When NaBeSb (P6$_{3}$/mmc, #194) (temperature: 900, bands: hse06, carriers: electrons, doping: 19) is calculated with strained cells' levels (r²SCAN, without spin-orbit coupling), the conduction-band deformation potential is 1.8 eV. When Cu$_{2}$Cd$_{3}$(PO$_{4}$)$_{4}$ (P1, #1) is calculated with strained cells' levels (r²SCAN, without spin-orbit coupling), the conduction-band deformation potential is 1.1 eV.